Compound; System; Method; Remark; Result
aqueous ligand substitution [Hf(H3SiO4)(OH)3(H2O)2] + H4SiO4 → [Hf(H3SiO4)2(OH)2(H2O)2] + H2O; ligand, in any protonation state: silicate; ωB97M-V/SMD//B3LYP-D4 with 12 explicit outer waters; not checked against measurements, and ωB97M-V/SMD's mean absolute error on binding constants is 1.8 log units; "log10 of the equilibrium constant at 25 °C 4.7; standard Gibbs energy of reaction at 25 °C -26.7 kJ/mol"
the aqueous equilibrium [Zr(OH)2(H2O)6]²⁺ + C2H8O7P2 ⇌ [Zr(C2H6O7P2)(H2O)6]²⁺ + 2 H2O; ligand, in any protonation state: 1-hydroxyethane-1,1-diphosphonate; ωB97M-V/C-PCM//B3LYP-D4 with no outer waters; not checked against measurements, and ωB97M-V/SMD's mean absolute error on binding constants is 8.1 log units; log10 of the equilibrium constant at 25 °C 13.2
the aqueous equilibrium [WOCl(OH)2(H2O)2] + Cl⁻ + H⁺ ⇌ [WOCl2(OH)(H2O)2] + H2O; -; ωB97M-V/C-PCM//B3LYP-D4 with no outer waters and a literature proton hydration energy; not checked against measurements, and ωB97M-V/SMD's mean absolute error on binding constants is 8.1 log units; log10 of the equilibrium constant at 25 °C 1.0
ligand exchange [MoCl3(OH)(H2O)2] + Cl⁻ + H⁺ ⇌ [MoCl4(H2O)2] + H2O in water; -; PBE0-D3(BJ)/SMD//B3LYP-D4 with no outer waters and a literature proton hydration energy; not checked against measurements, and ωB97M-V/SMD's mean absolute error on binding constants is 8.1 log units; log10 of the equilibrium constant at 25 °C 3.5
reaction [WO2F2(OH)2]²⁻ + HF ⇌ [WO2F3(OH)]²⁻ + H2O in aqueous solution; -; LC-ωPBE-D3(BJ)/SMD//B3LYP-D4 with no outer waters; not checked against measurements, and ωB97M-V/SMD's mean absolute error on binding constants is 8.1 log units; log10 of the equilibrium constant at 25 °C 9.4
[CrO3(OH)]⁻ + H2O2 = [CrO2(O2)(OH)]⁻ + H2O (aqueous); ligand, in any protonation state: peroxide; ωB97M-V/SMD//B3LYP-D4 with 12 explicit outer waters plus a DLPNO-CCSD(T) correction found without them; "not checked against measurements, and ωB97M-V/SMD's mean absolute error on binding constants is 1.8 log units; a large T1 diagnostic"; log10 of the equilibrium constant at 25 °C 3.3
substitution of C2H4O2 for H2O in aqueous [TiO(H2O)5]²⁺ to form [TiO(C2H4O2)(H2O)4]²⁺; ligand, in any protonation state: acetate; r²SCAN-D4/SMD//B3LYP-D4 with no outer waters; not checked against measurements, and ωB97M-V/SMD's mean absolute error on binding constants is 8.1 log units; log10 of the equilibrium constant at 25 °C -2.7
the aqueous equilibrium [HfCl2(OH)2(H2O)2] + Cl⁻ + H⁺ ⇌ [HfCl3(OH)(H2O)2] + H2O; -; DLPNO-CCSD(T)/CBS//B3LYP-D4 plus ωB97M-V/SMD solvation with no outer waters and a literature proton hydration energy; not checked against measurements, and ωB97M-V/SMD's mean absolute error on binding constants is 8.1 log units; log10 of the equilibrium constant at 25 °C 7.1
the aqueous equilibrium [Hf(C2O4)(OH)2(H2O)3] + C2H2O4 ⇌ [Hf(C2O4)2(H2O)4] + H2O; ligand, in any protonation state: oxalate; r²SCAN-D4/SMD//B3LYP-D4 with no outer waters; not checked against measurements, and ωB97M-V/SMD's mean absolute error on binding constants is 8.1 log units; log10 of the equilibrium constant at 25 °C 10.5
the aqueous equilibrium [VO2(OH)2]⁻ + C2H5NO2 ⇌ [VO2(C2H4NO2)(OH)]⁻ + H2O; ligand, in any protonation state: glycinate; LC-ωPBE-D3(BJ)/SMD//B3LYP-D4 with no outer waters; not checked against measurements, and ωB97M-V/SMD's mean absolute error on binding constants is 8.1 log units; log10 of the equilibrium constant at 25 °C 0.7
aqueous equilibrium [TiCl(OH)(H2O)4]²⁺ + Cl⁻ + H⁺ ⇌ [TiCl2(H2O)4]²⁺ + H2O; -; DLPNO-CCSD(T)/CBS//B3LYP-D4 plus ωB97M-V/SMD solvation with no outer waters and a literature proton hydration energy; not checked against measurements, and ωB97M-V/SMD's mean absolute error on binding constants is 8.1 log units; log10 of the equilibrium constant at 25 °C -2.0
ligand exchange [SnCl(OH)3(H2O)2] + Cl⁻ + H⁺ ⇌ [SnCl2(OH)2(H2O)2] + H2O in water; -; PBE0-D3(BJ)/SMD//B3LYP-D4 with 12 explicit outer waters; not checked against measurements, and ωB97M-V/SMD's mean absolute error on binding constants is 1.8 log units; log10 of the equilibrium constant at 25 °C -0.9